At the r²SCAN molecular dynamics level, the recoil ejection of SiBr from the surface of Br-modified Si(100) (5.1 Br atoms/nm² added to the clean p(2×2) buckled-dimer surface) (single 17.2 eV recoil event, entire SiBr fragment knocked perpendicularly away from the surface, initially held by 3 Si–Si bonds with its Si atom 2.10 Å lower than the highest atom, lateral cell area 1.18 nm², 0 K) shows an Ek of SiBr normal to the surface (t = 77.57 fs) of 8.71 eV, an Ek of SiBr normal to the surface (t = 90.94 fs) of 8.46 eV and an Ek of SiBr normal to the surface (t = 102.69 fs) of 8.36 eV.